DFT results

formula, system, method, remark, result
bare Ru(0001) surface, "reaction AlMe3 → AlMe2* + Me* (AlMe3 = trimethylaluminium) at a full inhibitor layer of bis(dimethylamino)dimethylsilane (bound by SiMe2(NMe2)2 → SiC6H17N2* + ½ H2; 1.9 per nm²), less one molecule per cell,, simulation cell cross-section 1.57 nm²", optB88-vdW//r2SCAN+rVV10, not checked against measurements, ΔE_rxn (separated reactants → adsorbed products) -1.96 eV
elementary step NHNH* → 2NH* on the Mo(110) surface, -, optB88-vdW//rev-vdW-DF2, not checked against measurements, reaction energy for separately adsorbed reactants and products -2.48 eV